First-principles data

OH-terminated amorphous SiO2 (4.1 OH nm⁻²), O atom (in a molecule with no bond to the surface; bonded to H and P) of intact adsorbed BuPO3H2, adsorbed at an areal density of 0.69/nm²
functional: r2SCAN ΔSCF on r2SCAN+rVV10 geometries
remark: its lab check passed, but had no case like this; one small patch, and a learned potential made the glass; the surface is metastable, as it has a lower form
O 1s BE (vs. E_vac of the adsorbate-free surface, one-point calibration to experiment): 539.52 eV
O 1s binding energy shift relative to the substrate peak: 1.32 eV
O 1s initial-state shift vs. the substrate line: 0.64 eV
final-state component of the O 1s CLS (referenced to the substrate line): 0.68 eV

hydrogen interstitial (H_i) in low-density amorphous InGaZnO4, density 5.53 g/cc, structure 3, 168 atoms per cell, E_F = E_C, μ = ½E(H2)
functional: HISS
remark: a learned potential made the glass; not checked against measurements; includes a lasting rearrangement of the glass
formation energy at the energetically preferred site for a hydroxyl beside a pair of trapped electrons, net charge -1: -0.18 eV

hydroxylated m-ZrO2(-111) with 4.5 bridging OH/nm², reaction O-H* + Ru(EtCp)(NC4H4) → O-Ru(EtCp)* + pyrrole (Ru(EtCp)(NC4H4) = (ethylcyclopentadienyl)(pyrrolyl)ruthenium), 1.33 nm² slab cell, gas phase at 10 Pa
functional: transition-state theory on rev-vdW-DF2//r2SCAN+rVV10
remark: this method missed its lab check on sticking probabilities; a higher saddle may lie on the way; a lower path may exist
log10 of the net rate per site in s⁻¹ at 150 °C, ignoring competing reactions: -3.7
log10 of the net rate per site in s⁻¹ at 250 °C, ignoring competing reactions: -2.2
log10 of the net rate per site in s⁻¹ at 350 °C, ignoring competing reactions: -2.0
log10 of the net rate per site in s⁻¹ at 450 °C, ignoring competing reactions: -1.7

reaction H2O2 + Ga(OH)2(PH2)(H2O) → H2O + Ga(OH)2(OPH2)(H2O) in aqueous solution, un-ionized molecules at 1 M in pure water, without explicit solvation
functional: r2SCAN-D4/SMD//B3LYP-D4
remark: checked against only a few measurements
Gibbs free energy of reaction at 25 °C: -328.5 kJ mol⁻¹

gaseous Ga(vinyl)2, name: divinylgallium
functional: ωB97X-D3(BJ)
zero-point energy correction: 2.270 eV

polar o-Hf0.5Zr0.5O2 with 6.25% of the cations replaced by Gd and 1.56% of the O sites left vacant as compensation, biaxially strained (+3%) (001) film, single Hf15Zr15Gd2O63 SQS, coherent polarization reversal, O-crossing path through Pbcm (cation planes traversed)
functional: r2SCAN+rVV10
average anion displacement during polarization switching, measured against the cations: 0.767 angstrom
effective charge per anion over the polarization reversal path: -2.10 e

Pd3B [Pnma], r2SCAN-optimized geometry with lattice parameters c < a < b
functional: r2SCAN + Boltzmann transport with a constant mean free path
remark: this method missed its lab check; the bands' parts of the mean Hall coefficient nearly cancel, so unequal scattering could change even its sign
n_H(295 K) from the magnitude of the mean Hall coefficient: 5.21 ×10²² cm⁻³
μ_H/λ at 295 K (mean free path λ in nm): 0.915 cm²/(V s)

adsorbate-free Ir(111), surface Ir atom (bonded to 9 Ir, and to N of the adsorbate; 0.1 Å above the adsorbate-free surface's top heavy atom; one of 2 alike) beside intact adsorbed N2H4, adsorbed at an areal density of 0.98/nm²
functional: RPBE ΔSCF on r2SCAN+rVV10 geometries
Ir 4f7/2 BE (vs. E_F, one-point calibration to experiment): 60.71 eV
Ir 4f7/2 binding energy shift relative to the substrate peak: -0.10 eV

Sn-doped Σ9 (221)[1-10] symmetric tilt grain boundary of fcc Au, replacing gold 1.8 Å from the grain-boundary plane, one solute atom for every 0.77 nm²
functional: r²SCAN
remark: this method missed its lab check
E_seg vs. substitutional solute in bulk Au (E_seg < 0: segregation favored): -0.25 eV

Se grain boundary diffusion along the Σ9 (221)[1-10] symmetric tilt boundary in fcc Ag
functional: RPBE
remark: the same calculation in r2SCAN missed its lab check
energy of substitutional Se relative to the lowest-energy Se configuration there: 0.00 eV
energy of the Se_Ag–v_Ag pair above the most favourable Se configuration there: 0.25 eV
excess energy of interstitial or interstitialcy Se over the most favorable Se state there: 0.48 eV

isolated system of one neutral hydrogen atom and one neutral silicon atom, lowest state found, referenced to the free atoms
functional: scalar-relativistic PBE0
remark: not checked against measurements
interaction energy ΔE_int at 0.25 Å: 233.6 eV
interaction energy ΔE_int at 0.3 Å: 163.3 eV
interaction energy ΔE_int at 0.35 Å: 120.3 eV
interaction energy ΔE_int at 0.4 Å: 92.00 eV
interaction energy ΔE_int at 0.45 Å: 71.89 eV
interaction energy ΔE_int at 0.5 Å: 56.73 eV

B2 RuAl [Pm-3m], point defect Si_Ru
functional: GGA-PBEsol
remark: not checked against measurements
change in defect formation energy at -1.5% volumetric strain under hydrostatic deformation: 27 meV
change in defect formation energy at +1.5% volumetric strain under hydrostatic deformation: -30 meV
E_f(ε) − E_f(0) for biaxial strain ε = -2% in the (001) plane: -14 meV
E_f(ε) − E_f(0) for biaxial strain ε = +2% in the (001) plane: -88 meV
strain-induced shift in formation energy, uniaxial stress along [100], ε = -1%: 1 meV
strain-induced shift in formation energy, uniaxial stress along [100], ε = +1%: -12 meV

isolated system of one neutral helium atom and one neutral tantalum atom, lowest electronic state located, positive if the negative end points away from Ta
functional: scalar-relativistic r2SCAN
electric dipole moment at an internuclear distance of 2.4 Å: -1.05 D
electric dipole moment at an internuclear distance of 2.6 Å: -0.83 D
electric dipole moment at an internuclear distance of 2.8 Å: -0.64 D
electric dipole moment at an internuclear distance of 3 Å: -0.48 D
electric dipole moment at an internuclear distance of 3.25 Å: -0.33 D

clean (010) face of orthorhombic NiSi (Pnma, shortest axis b), C atom (in CH3; bonded to 3 H, and to Si of the surface) of reacted AlMe3 (split into C2H6Al (on Ni and Si) and CH3 (on Si)), adsorbed at an areal density of 0.89/nm²
functional: r2SCAN on r2SCAN+rVV10 geometries
remark: the thin slab distorts; the surface is metastable, as it has a lower form; other products may be lower
Bader charge on C in the ground state: -0.73 e
Bader charge of C with the core hole (hole charge included): -1.41 e
number of electrons gained by the adsorbate on core-hole formation from Bader analysis, which overestimates the charge transfer: 0.46

4H-SiC(11-20) covered with H, reaction H* → H(g) (desorption of a radical) at a surface Si atom, A = 1.07 nm² per surface cell
functional: rev-vdW-DF2//r2SCAN+rVV10
remark: not checked against measurements
desorption energy: 3.98 eV

L12 TaRh3
functional: r²SCAN
remark: not checked against measurements
Drude plasma frequency squared, (ħω_p,D)²: 31.8 eV²